Q: What does DFT-PBEsol give for supported In_4 cluster on bare β-phase Si₃N₄(0001) (no chemical reaction with the support) (remark: the same calculation in r2SCAN+rVV10 missed its lab check; the surface is metastable, as it has a lower form)?
A: The E(heaped or upright) − E(flat-lying) is 0.69 eV.

Q: What does r2SCAN+rVV10 give for a 4-atom Mg cluster on bare rutile TiO2(110) (unreacted with the surface) (remark: this method missed its lab check; depends on the slab's thickness)?
A: The E(heaped or upright) − E(flat-lying) is 0.79 eV.